Ti₂N₂O (Cmc2₁) was studied in r²SCAN (remark: doubtful), where its hole eff. mass (directional harmonic avg.) equals 2.177 m0.
Within PBEsol, niccolite (NiAs) (at a pressure of 10 GPa) is found to have a softest optical mode frequency at q = 0 (negative if unstable) of 136.3 cm⁻¹.
Ni₇Co₂Fe₃ (P-4m2) (+1.2% isotropic strain within the (001) plane) was studied in SevenNet-0 (machine-learned potential), where its strain energy Es equals 1.479 meV atom⁻¹ and its mean in-plane stress σ∥ (positive = tensile) equals 1.757 GPa.
Within HSE06@PBE, a two-dimensional structure of GeBi₂Te₄ (strained +3% along both in-plane axes) (remark: doubtful) is found to have an electron affinity χ of 4.58 eV.